First-principles data

amorphous InGaZnO4 quenched at 270 K/ps, O atom (bonded to 2 Ga and 2 Zn; 3.70 Å from the defect) at an O vacancy holding one H (charge +1; as H on metal; the missing O was bonded to 2 In, 1 Ga and 1 Zn; nearest metals Ga at 1.8 Å, Zn at 2.2 Å, In at 2.6 Å, In at 2.8 Å and Ga at 3.3 Å)
functional: HSE06 on r2SCAN geometries
remark: such values missed their lab check; a learned potential made the glass
electric quadrupole coupling constant C_Q of the O-17 nucleus: 2.78 MHz